MoSeTe (P-6m2) / rev-vdW-DF2 / formation energy -0.44 eV atom⁻¹
HgZnS2 (Cm) / PBEsol (remark: doubtful: it includes the strain energy of another functional's geometry) / formation energy -0.46 eV atom⁻¹